{"formula": "LaYMg2", "sg": "P4/mmm", "xc": "r²SCAN", "D(EF) [per eV per atom]": 1.13}
{"formula": "AgGaSn", "sg": "Imm2", "xc": "r²SCAN", "D(EF) [per eV per atom]": 0.27}
{"formula": "Pt3Au7", "sg": "C2/m", "xc": "r²SCAN", "D(EF) [per eV per atom]": 0.40}
{"formula": "LaMg4Ge2", "sg": "P4_2/mnm", "xc": "r²SCAN", "D(EF) [per eV per atom]": 0.29}
{"formula": "HfNi6Al", "sg": "P4/mmm", "xc": "r²SCAN", "D(EF) [per eV per atom]": 0.52}
{"formula": "Ti2TaAl", "sg": "Cmcm", "xc": "r²SCAN", "D(EF) [per eV per atom]": 0.63}
{"formula": "Ag4Zn8Al", "sg": "Pmm2", "xc": "r²SCAN", "D(EF) [per eV per atom]": 0.23}
{"formula": "Sc2Pt5Ga", "sg": "Pbam", "xc": "r²SCAN", "D(EF) [per eV per atom]": 0.51}
{"formula": "SrRh6Ga12", "sg": "R-3m", "xc": "r²SCAN", "D(EF) [per eV per atom]": 0.26}
{"formula": "Pt5SiAs", "sg": "P4/mmm", "xc": "r²SCAN", "D(EF) [per eV per atom]": 0.57}
{"formula": "ScTiRu2", "sg": "Fm-3m", "xc": "r²SCAN", "D(EF) [per eV per atom]": 0.50}
{"formula": "SrAg2", "sg": "Imma", "xc": "r²SCAN", "D(EF) [per eV per atom]": 0.35}
{"formula": "BaAgSe2", "sg": "P4/nmm", "xc": "r2SCAN+rVV10", "D(EF) [per eV per atom]": 0.12}
{"formula": "CmRhIr", "sg": "Imma", "xc": "r²SCAN", "D(EF) [per eV per atom]": 0.49}
{"formula": "Hf3Cu4Ge2", "sg": "P-62m", "xc": "r²SCAN", "D(EF) [per eV per atom]": 0.32}
{"formula": "Sr10CuFe4O20", "sg": "I4/m", "xc": "r2SCAN+U", "D(EF) [per eV per atom]": 0.065}
{"formula": "VCo5Ga4", "sg": "P4/mmm", "xc": "r²SCAN", "D(EF) [per eV per atom]": 0.46}
{"formula": "TlCuAmSe3", "sg": "Cmcm", "xc": "r2SCAN+rVV10", "D(EF) [per eV per atom]": 0.48}
{"formula": "CoPd2Se4", "sg": "Imma", "xc": "r²SCAN", "D(EF) [per eV per atom]": 0.41}
{"formula": "ordered NiIn0.5Ga0.5", "sg": "P4/mmm", "xc": "r²SCAN", "D(EF) [per eV per atom]": 0.42}
{"formula": "Hg3Tl6SeS2", "sg": "C2/m", "xc": "r2SCAN+rVV10", "D(EF) [per eV per atom]": 0.18}
{"formula": "La6Al2O", "sg": "Fm-3m", "xc": "r²SCAN", "D(EF) [per eV per atom]": 0.82}
{"formula": "La2Ir3AgGa4", "sg": "P-4m2", "xc": "r²SCAN", "D(EF) [per eV per atom]": 0.80}
{"formula": "LaMgPt2Zn2", "sg": "P-3m1", "xc": "r²SCAN", "D(EF) [per eV per atom]": 0.30}